B$_2$C$_2$Th (P4/mbm, #127) by DFT (r2SCAN) => r2SCAN resistivity of a square wire of width 8 nm at room temperature 30.6 μΩ cm
InPt$_5$Si (P4/mmm, #123) by DFT (r2SCAN) => r2SCAN resistivity of a square wire of width 8 nm at room temperature 30.3 μΩ cm